Computed values

vdW-DF-cx gives ordered HfZr0.75Ti0.25O (Cm, #8) (remark: doubtful: it includes the strain energy of another functional's geometry) an enthalpy of mixing ΔH_mix from the P2/m end members HfTiO and HfZrO of 9.489 meV atom⁻¹.